free-standing (100) slab of antipolar orthorhombic (Pbca) ZrO2 with 6 cation layers, indexed in a 10.1 × 5.3 × 5.1 Å basis, double-sided H2O adsorption, 1 per side per 27 Å² cell
functional: r²SCAN+rVV10
remark: not checked against measurements
spacing between cation layers 1 and 2 (counted from the surface, mean of both faces): 2.318 Å
spacing between cation layers 2 and 3 (counted from the surface, mean of both faces): 2.711 Å
spacing between cation layers 3 and 4 (counted from the surface, mean of both faces): 2.321 Å

free-standing HfO2 slab (parent phase: polar orthorhombic Pca21, orientation: (100), cation layers: 6), polar axis along c, under +3% biaxial strain, clean surfaces
functional: r²SCAN+rVV10
remark: not checked against measurements; it may have no barrier to the lower form; only metastable
spacing between cation layers 1 and 2 (counted from the surface, mean of both faces): 2.724 Å
spacing between cation layers 2 and 3 (counted from the surface, mean of both faces): 2.578 Å
spacing between cation layers 3 and 4 (counted from the surface, mean of both faces): 2.598 Å

slab model of the orthorhombic Pbcn Hf0.5Zr0.5O2 (111) surface (free-standing, 5 cation layers), 2 H2O adsorbed on each side of the slab per 48 Å² cell, Hf and Zr on alternating planes, indexed to a 4.9 × 5.7 × 5.2 Å bulk cell
functional: r²SCAN+rVV10
remark: not checked against measurements; sensitive to the arrangement of H
spacing between cation layers 1 and 2 (counted from the face with the higher vacuum level): 3.055 Å
spacing between cation layers 2 and 3 (counted from the face with the higher vacuum level): 3.042 Å
spacing between cation layers 3 and 4 (counted from the face with the higher vacuum level): 3.042 Å
spacing between cation layers 4 and 5 (counted from the face with the higher vacuum level): 3.054 Å

substrate-free film of 6 cation layers cut parallel to (0001) from a wurtzite-type AlN crystal (P63mc), 2×2 cell (33 Å²), adsorbed ion pairs at 4 per cell, F⁻ on the positive face, H⁺ on the negative face
functional: r²SCAN+rVV10
remark: not checked against measurements
spacing between cation layers 1 and 2 (counted from the polarization's positive face): 2.601 Å
spacing between cation layers 2 and 3 (counted from the polarization's positive face): 2.522 Å
spacing between cation layers 3 and 4 (counted from the polarization's positive face): 2.521 Å
spacing between cation layers 4 and 5 (counted from the polarization's positive face): 2.521 Å
spacing between cation layers 5 and 6 (counted from the polarization's positive face): 2.528 Å

unsupported (100) thin film of brookite-phase TiO2 with 6 cation layers, indexed in a 9.2 × 5.4 × 5.1 Å basis, double-sided HF adsorption, 3 per side per 28 Å² cell
functional: r²SCAN+rVV10
remark: not checked against measurements
spacing between cation layers 1 and 2 (counted from the surface, mean of both faces): 2.378 Å
spacing between cation layers 2 and 3 (counted from the surface, mean of both faces): 2.221 Å
spacing between cation layers 3 and 4 (counted from the surface, mean of both faces): 2.367 Å